Within r2SCAN with semicore states, an O atom (bonded to 2 In, 1 Ga and 1 Zn at 1.88 to 2.32 Å) in low-density a-InGaZnO₄ (ρ = 5.24 g/cm³) (no defects, quench #3) (remark: such values missed their lab check; a learned potential made the glass) is found to have a quadrupole coupling C_Q of ¹⁷O of -3.13 MHz.

The band of the bend of CH bonded to two C and Hf (mixed with the C-C stretch of CH bonded to two C and Hf; the 3rd highest in wavenumber of 5 such; 2 modes per cell) at the reacting site before the step O-Hf(C5H5)(NMe2)2* → O-HfH(C5H5)(NMe2)* + MeN=CH2 (earlier: HfCp(NMe2)3 binds at O-H and loses NMe2 as HNMe2) on α-cristobalite SiO₂(101) surface with 4.9 single silanol groups per nm² (simulation cell of 1.6 nm²) was studied in r2SCAN+rVV10 (remark: not checked against measurements), where its infrared intensity (per cell, field normal to the surface) equals 0.3 km/mol.